Computed values

compound & space group & case & theory & remark & shortest Ga–Si interatomic distance [Å] & radial force constant of the shortest Ga–Si pair [eV/Å²] & 2nd to 4th shortest Ga–Si interatomic distance [Å] & bond-stretching force constant between gallium and each of its 2nd to 4th closest silicon atoms [eV/Å²] \\
\hline
3C-SiC & F-43m & Ga on C's site, charge +1, 2 unpaired electrons & DFT (r2SCAN) & rough, as its electronic state depends on the k-points & 2.15 & 17.0 & 2.23 & 9.7 \\